Simulation summary

| formula | symmetry | system | experiment | theory | remark | result |
|---|---|---|---|---|---|---|
| Rb2Cu2STe | Amm2 | neutral Rb vacancy (next to 4 Cu, 4 S and 1 Te), 36-atom cell | - | DFT (PBEsol) | - | net spin moment of the cell 0.911 μB; largest spin moment on one atom 0.057 μB |
| alpha-Ta2C | P-3m1 | Rh substituting for Ta, 1 in 18 | - | r2SCAN+rVV10 | doubtful: it includes the strain energy of another functional's geometry | substitution energy 1.96 eV |
| Al$_8$C$_2$S$_3$O$_5$ | P1 | - | - | hybrid DFT (HSE06) | - | energy of mixing from Al4CO4 and Al4CS4 in the Cmc21 structure 99.61 meV/atom |
| Ba$_5$Rh$_2$Au | Fmmm | neutral Rh vacancy ($\mathrm{V_{Rh}}$) (site 2 of 2), 32-atom cell, from the pure elements | - | DFT (LDA) | doubtful: it includes the strain energy of another functional's geometry | formation energy 0.65 eV |
| PdNi$_2$Ge$_4$ | R$\bar{3}$m | neutral Ge vacancy ($\mathrm{V_{Ge}}$) (10-fold site), 28-atom cell, from the pure elements | - | DFT (PBEsol) | - | formation energy 1.30 eV |
| YCuSTe | P2$_1$/c | (0 1 0) slab, 11.0 Å film | - | vdW-DF | - | computed band gap 0.56 eV |
| Sc$_6$AlN$_7$ | Immm | - | - | PET-OMat-S+D3(BJ) (machine-learned potential) | - | shear modulus (Hill average) 159.2 GPa; Young's modulus (Hill average) 381.4 GPa; Poisson's ratio (Hill average) 0.198 |
| LaYSb | P4/nmm | - | - | hybrid DFT (HSE06) | - | computed band gap 0.00 eV |
| Mg$_2$Cd$_4$Se$_5$Te | Cm | - | - | MS0 | doubtful: it includes the strain energy of another functional's geometry | formation energy -0.81 eV/atom |
| CaIr$_2$RhAl$_4$ | R$\bar{3}$m | (10$\bar{1}$0) slab, 6.1 Å film | - | DFT (PBEsol) | - | surface energy 1.68 J/m2 |
| Ag15InSn4 | P4/mmm | neutral O interstitial, 40-atom cell | - | BEEF-vdW | - | density of states within about 0.4 eV of the Fermi level 0.319 states/eV per atom |
| Ta2Ru5As | Pbam | (100) surface, 5.4 Å film | - | hybrid DFT (HSE06) | - | work function 4.27 eV |
| AlB$_2$ | P6/mmm | - | a = 3.009, c = 3.262 Å (AlB2 type) | DFT (PBEsol) | - | lattice constant a 3.000 Å; lattice constant c 3.257 Å |
| Ag$_3$O$_4$ | P2$_1$/c | (0 1 0) slab, 9.2 Å film | - | DFT (r2SCAN) | - | computed band gap 0.00 eV |
| MgZnSeTe | R3m | Sb substituting for Se, 1 in 7 | - | DFT (PBEsol) | - | substitution energy 3.05 eV |
| ordered NbW$_{0.5}$Mo$_{0.5}$Se$_4$ | P3m1 | neutral Se vacancy ($\mathrm{V_{Se}}$) (site 4 of 8), 36-atom cell | - | r2SCAN+rVV10 | - | mean outward shift of the defect site's first shell of neighbours -0.040 Å; largest shift of a host atom 0.043 Å |